Crystal  Case  Theory  Result
H-passivated Si(001)-(2×1) with −1.5% biaxial in-plane strain  reaction SiCl2(g) + H* → SiHCl2* (insertion in a surface bond) at a surface Si atom, slab model with a 2.29 nm² lateral cell  r2SCAN+rVV10  ZPE(TS) − ZPE(adsorbed state) -0.02 eV; ΔZPE of the transition state relative to the separated reactants -0.01 eV; ΔZPE_ads before reaction 0.02 eV; difference in zero-point energy between the product and the separated reactants (product minus reactants) 0.07 eV
α-cristobalite SiO2(101) with 4.9 single silanols per nm²  reaction O-WF5* + H2O → O-WF4(OH)* + HF (co-reactant's ligand exchange; following O-H* + WF6 → O-WF5* + HF; the grafted W is bonded to one O of the surface), 1.63 nm² cell  r2SCAN+rVV10  ZPE(TS) − ZPE(adsorbed state) -0.05 eV; ΔZPE of the transition state relative to the separated reactants 0.06 eV; ΔZPE_ads before reaction 0.11 eV; zero-point vibrational contribution to the energy of reaction, from isolated reactants to isolated products -0.02 eV